## C-type yttrium oxide, manganese-on-yttrium substitution, charge +1, spin 3/2, on the Y site with 6 O at a mean 2.28 Å, about S6 symmetry, nucleus: Y with 6 O at 2.24 to 2.37 Å, 3.44 Å from the atom with the most spin, mean of 6 alike
PBEsol on HSE06 geometries results
remark: hardly checked against measurements for such a metal; the isotropic part lacks core polarization
A$_{iso}$(⁸⁹Y): -2.67 MHz
A$_{dip}$(⁸⁹Y) (A∥ = A$_{iso}$ + 2A_dip): -0.31 MHz